r2SCAN + a Boltzmann size-effect model run on molybdenum monoboride (No. 141), (101) single crystal, transport along [010], fully diffuse surface scattering (p = 0) (remark: not checked against measurements; its bulk resistivity comes from a calculation that missed its lab check) finished: resistivity of a 5 nm wide square wire at 295 K = 30.2 μΩ cm, resistivity of a 10 nm wide square wire at 295 K = 21.0 μΩ cm, resistivity of a 20 nm wide square wire at 295 K = 16.3 μΩ cm
r2SCAN + a Boltzmann size-effect model run on Ca2Pt2Cd (No. 71), (110) single crystal, transport along [1-11], fully diffuse surface scattering (p = 0) (remark: not checked against measurements; its bulk resistivity comes from a calculation that missed its lab check) finished: resistivity of a 5 nm wide square wire at 295 K = 52.2 μΩ cm, resistivity of a 10 nm wide square wire at 295 K = 31.8 μΩ cm, resistivity of a 20 nm wide square wire at 295 K = 21.6 μΩ cm
r2SCAN + a Boltzmann size-effect model run on LiIr3 (No. 44), (001) single crystal, transport along [100], fully diffuse surface scattering (p = 0) (remark: not checked against measurements; its bulk resistivity comes from a calculation that missed its lab check) finished: resistivity of a 5 nm wide square wire at 295 K = 13.6 μΩ cm, resistivity of a 10 nm wide square wire at 295 K = 11.4 μΩ cm, resistivity of a 20 nm wide square wire at 295 K = 10.2 μΩ cm
r2SCAN + a Boltzmann size-effect model run on LuCu2 (No. 74), (101) single crystal, transport along [11-1], fully diffuse surface scattering (p = 0) (remark: not checked against measurements; its bulk resistivity comes from a calculation that missed its lab check) finished: resistivity of a 5 nm wide square wire at 295 K = 52.5 μΩ cm, resistivity of a 10 nm wide square wire at 295 K = 37.1 μΩ cm, resistivity of a 20 nm wide square wire at 295 K = 29.3 μΩ cm